{"formula": "Tl solute in Cu under −0.5 GPa at T = 450 °C", "xc": "PBEsol", "remark": "positive pressure is hydrostatic tension", "activation barrier for impurity exchange with a neighbouring vacancy [eV]": 0.296, "relaxation volume per solute atom [Å³]": 11.5, "frequency prefactor [THz]": 2.31}
{"formula": "solute Ag in host Rh (T = 770 °C)", "xc": "PBEsol", "activation barrier for impurity exchange with a neighbouring vacancy [eV]": 1.10, "frequency prefactor [THz]": 3.59}
{"formula": "Sb solute in Cu under −0.5 GPa at T = 800 °C", "xc": "PBEsol", "remark": "positive pressure is hydrostatic tension", "activation barrier for impurity exchange with a neighbouring vacancy [eV]": 0.456, "relaxation volume per solute atom [Å³]": 10.9, "frequency prefactor [THz]": 3.22}